According to r2SCAN+rVV10, orthorhombic B3 In1 N2 Sb2 (Pmm2) has a theoretical density of 5.147 g/cm³, an average nearest-neighbor distance ⟨d_NN⟩ of 1.881 angstrom, a unit-cell parameter a of 3.489 angstrom, a b of 6.411 angstrom, a c-axis lattice parameter of 6.041 angstrom and an avg. NN distance at the Sb site (3 neighbors) of 2.014 angstrom.